Calculated properties

formula & space group & system & theory & remark & result \\
\hline
layered LiRhO2 & R-3m & Cd substituting for Li, 1 in 13 & WC & doubtful: the moment doesn't fit the electron count, so bands are partly filled on this k-mesh & total spin magnetic moment of the cell 0.725 μB; largest local magnetic moment (spin contribution) 0.064 μB \\
TaVCrCo & I4/mmm & - & LDA & - & magnetization M 0.0 Bohr magnetons per atom \\
LuScCu$_2$O$_2$SeS & Imm2 & - & optB88-vdW & doubtful: it includes the strain energy of another functional's geometry & formation energy from the elements -2.1 eV/atom \\
RuCu$_2$Al$_3$ & P4/mmm & - & r2SCAN & doubtful & electronic density of states near the Fermi level (within about 0.4 eV) 0.209 states/eV per atom \\
Hf4Zr4Mo3WIr4 & P-43m & - & r²SCAN-L & - & formation energy from the elements -0.5 eV/atom \\
ZrTi$_3$Se$_8$ & R$\bar{3}$m & - & r²SCAN+D3(BJ) & - & mean atomic volume 23 Å³ per atom \\
Zr$_4$NbGa$_3$ & I4/mcm & - & vdW-DF3-opt2 & - & electronic density of states near the Fermi level (within about 0.4 eV) 0.987 states/eV per atom \\
CsKCd$_2$P$_2$ & P$\bar{3}$m1 & - & TPSS & - & harmonic mean of the directional hole effective masses 0.095 mₑ \\